compound & case & method & remark & ⁷¹Ga NMR quadrupolar coupling parameter C_Q [MHz] \\
\hline
glassy InGaZnO4 & Ga atom (bonded to 4 O; 3.05 Å from the defect) at an O vacancy (charge 0; the missing O was bonded to 1 In, 1 Ga and 1 Zn; nearest metals Zn at 1.7 Å, Ga at 1.7 Å, In at 2.5 Å, Ga at 2.6 Å and In at 2.9 Å) & LAK on r2SCAN geometries & such values missed their lab check; a learned potential made the glass; includes a lasting rearrangement of the glass & 24.0 \\